Simulation summary

r2SCAN+rVV10 gives a surface O atom (bonded to Si, and to Si of the adsorbate; 0.3 Å below the adsorbate-free surface's top heavy atom) beside reacted Si(OEt)4 (split into C6H15O3Si (on O) and C2H5O (on Si)) on dried amorphous SiO2, with strained, exposed Si and 1.4 free OH per nm² (coverage 0.69 per nm²) (remark: one small patch, and a learned potential made the glass; the surface is metastable, as it has a lower form; other products may be lower) a bond length d(O-Si) of 1.62 Å and a d(O–Si_ads) of 1.64 Å.